Calculated properties

Formula; Space group; System; expt.; Functional; Remark; Result
Cd1 Mg2 O3; Cmc21; temperature: 300; -; Boltzmann equation in r2SCAN; -; "directionally averaged lattice thermal conductivity κL at 300 K from the r2SCAN phonon BTE 17.21 W/mK; lattice thermal conductivity along the least conductive direction at 300 K (r2SCAN) 15.31 W/mK; max-to-min anisotropy ratio of the phonon thermal conductivity at 300 K from r²SCAN BTE calculations 1.31; average relative linewidth ⟨Γ/ω⟩ at 300 K from the r2SCAN phonon Boltzmann equation 0.89 %; off-diagonal fraction κOD/κL at 300 K (BTE, r2SCAN) 1.43 %"
Ga4 In2 O9; C2/m; temperature: 300; -; Boltzmann equation in r2SCAN; -; "directionally averaged lattice thermal conductivity κL at 300 K from the r2SCAN phonon BTE 11.74 W/mK; lattice thermal conductivity along the least conductive direction at 300 K (r2SCAN) 9.10 W/mK; max-to-min anisotropy ratio of the phonon thermal conductivity at 300 K from r²SCAN BTE calculations 1.65; average relative linewidth ⟨Γ/ω⟩ at 300 K from the r2SCAN phonon Boltzmann equation 1.28 %; off-diagonal fraction κOD/κL at 300 K (BTE, r2SCAN) 4.41 %"
Ge1 O4 Ti1; P-421m; temperature: 300; -; Boltzmann equation in r2SCAN; -; "directionally averaged lattice thermal conductivity κL at 300 K from the r2SCAN phonon BTE 8.39 W/mK; lattice thermal conductivity along the least conductive direction at 300 K (r2SCAN) 7.84 W/mK; max-to-min anisotropy ratio of the phonon thermal conductivity at 300 K from r²SCAN BTE calculations 1.11; average relative linewidth ⟨Γ/ω⟩ at 300 K from the r2SCAN phonon Boltzmann equation 3.50 %; off-diagonal fraction κOD/κL at 300 K (BTE, r2SCAN) 9.63 %"
In1 S6 Sc3; I41/amd; temperature: 300; -; Boltzmann equation in r2SCAN; -; "directionally averaged lattice thermal conductivity κL at 300 K from the r2SCAN phonon BTE 6.26 W/mK; minimum over directions of the lattice thermal conductivity κl at 300 K from r2SCAN Boltzmann transport 5.87 W/mK; max-to-min anisotropy ratio of the phonon thermal conductivity at 300 K from r²SCAN BTE calculations 1.10; average relative linewidth ⟨Γ/ω⟩ at 300 K from the r2SCAN phonon Boltzmann equation 1.13 %; off-diagonal fraction κOD/κL at 300 K (BTE, r2SCAN) 5.46 %"
Be1 Cu1 Ga1 Se3; I-42d; temperature: 300; -; Boltzmann equation in r2SCAN; -; "directionally averaged lattice thermal conductivity κL at 300 K from the r2SCAN phonon BTE 8.94 W/mK; lattice thermal conductivity along the least conductive direction at 300 K (r2SCAN) 7.37 W/mK; κL,max/κL,min (r2SCAN, 300 K) 1.32; mean fractional phonon linewidth ⟨Γ/ω⟩ at T = 300 K from r²SCAN 1.2 %; off-diagonal fraction κOD/κL at 300 K (BTE, r2SCAN) 2.47 %"
Al1 Cu1 Hg2 Te4; I-4; temperature: 300; -; Boltzmann equation in r2SCAN+rVV10; -; "directionally averaged lattice thermal conductivity κL at 300 K from the r2SCAN phonon BTE 1.14 W/mK; minimum over directions of the lattice thermal conductivity κl at 300 K from r2SCAN Boltzmann transport 1.10 W/mK; max-to-min anisotropy ratio of the phonon thermal conductivity at 300 K from r²SCAN BTE calculations 1.09; average relative linewidth ⟨Γ/ω⟩ at 300 K from the r2SCAN phonon Boltzmann equation 4.27 %; off-diagonal fraction κOD/κL at 300 K (BTE, r2SCAN) 6.07 %"
Al1 In3 P4; I-42m; temperature: 300; -; Boltzmann equation in r2SCAN+rVV10; -; "directionally averaged lattice thermal conductivity κL at 300 K from the r2SCAN phonon BTE 35.17 W/mK; minimum over directions of the lattice thermal conductivity κl at 300 K from r2SCAN Boltzmann transport 33.11 W/mK; max-to-min anisotropy ratio of the phonon thermal conductivity at 300 K from r²SCAN BTE calculations 1.09; average relative linewidth ⟨Γ/ω⟩ at 300 K from the r2SCAN phonon Boltzmann equation 0.54 %; off-diagonal fraction κOD/κL at 300 K (BTE, r2SCAN) 0.15 %"
O1 V8; C2/m; temperature: 300, grain: 20; -; Boltzmann equation in r2SCAN+rVV10; "without scattering by electrons; metallic, and in good metals electrons carry most of the heat; the lattice part leaves out scattering by electrons, so may be too high"; "directionally averaged lattice thermal conductivity κL at 300 K from the r2SCAN phonon BTE 45.57 W/mK; minimum over directions of the lattice thermal conductivity κl at 300 K from r2SCAN Boltzmann transport 40.87 W/mK; max-to-min anisotropy ratio of the phonon thermal conductivity at 300 K from r²SCAN BTE calculations 1.23; direction-averaged lattice thermal conductivity κL for 20 nm grains at 300 K from dispersion-corrected r2SCAN 11.33 W/mK"
O4 Sn1 Zr1; P2/c; temperature: 300; -; Boltzmann equation in r2SCAN; -; "directionally averaged lattice thermal conductivity κL at 300 K from the r2SCAN phonon BTE 12.59 W/mK; minimum over directions of the lattice thermal conductivity κl at 300 K from r2SCAN Boltzmann transport 10.35 W/mK; max-to-min anisotropy ratio of the phonon thermal conductivity at 300 K from r²SCAN BTE calculations 1.40; average relative linewidth ⟨Γ/ω⟩ at 300 K from the r2SCAN phonon Boltzmann equation 1.30 %; off-diagonal fraction κOD/κL at 300 K (BTE, r2SCAN) 3.00 %"
wurtzite CdS; P63mc; temperature: 300; thermal conductivity 0.2 W/(cm K) (300 K); Boltzmann equation in r2SCAN+rVV10; -; "directionally averaged lattice thermal conductivity κL at 300 K from the r2SCAN phonon BTE 10.34 W/mK; minimum over directions of the lattice thermal conductivity κl at 300 K from r2SCAN Boltzmann transport 10.12 W/mK; max-to-min anisotropy ratio of the phonon thermal conductivity at 300 K from r²SCAN BTE calculations 1.06; average relative linewidth ⟨Γ/ω⟩ at 300 K from the r2SCAN phonon Boltzmann equation 0.90 %; off-diagonal fraction κOD/κL at 300 K (BTE, r2SCAN) 0.44 %"
Mg3 Se4 Zn1; Pmn21; temperature: 300; -; Boltzmann equation in r2SCAN; -; "directionally averaged lattice thermal conductivity κL at 300 K from the r2SCAN phonon BTE 12.33 W/mK; lattice thermal conductivity along the least conductive direction at 300 K (r2SCAN) 12.21 W/mK; max-to-min anisotropy ratio of the phonon thermal conductivity at 300 K from r²SCAN BTE calculations 1.02; average relative linewidth ⟨Γ/ω⟩ at 300 K from the r2SCAN phonon Boltzmann equation 0.80 %; off-diagonal fraction κOD/κL at 300 K (BTE, r2SCAN) 1.07 %"
As3 Cu2 Gd2 O1; P21/m; temperature: 300; -; Boltzmann equation in r2SCAN; "without scattering by electrons or spins; metallic, and in good metals electrons carry most of the heat; the lattice part leaves out scattering by electrons, so may be too high"; "directionally averaged lattice thermal conductivity κL at 300 K from the r2SCAN phonon BTE 3.79 W/mK; lattice thermal conductivity along the least conductive direction at 300 K (r2SCAN) 1.33 W/mK; max-to-min anisotropy ratio of the phonon thermal conductivity at 300 K from r²SCAN BTE calculations 3.86"